Computed values

1. Ba$_2$LaO$_6$Ru [P$\bar{1}$], external pressure of 4 GPa: PBEsol+DMFT (remark: not the ground state) calculated band-gap energy 1.22 eV
2. Lu$_2$NbO$_8$Ta [P2]: r2SCAN+D3(BJ) average volume per atom 11.7 Å³/atom